| Compound | Symmetry | Case | Functional | Result |
|---|---|---|---|---|
| Ba3SrZr2Sn2O12 | No. 107 | - | r2SCAN | heat of formation -3.03 eV/atom |
| MoSiC2 | P63mc | (11-20) surface, 7.7 Å film | LDA | E_surf 2.26 J/m^2 |